{"formula": "Li2TaNbO6", "sg": "R3", "xc": "MACE-MPA-0+D3(BJ) (machine-learned potential)", "ΔH_mix relative to LiNbO3 (R3c) and LiTaO3 (R3c) [meV atom⁻¹]": -6.308}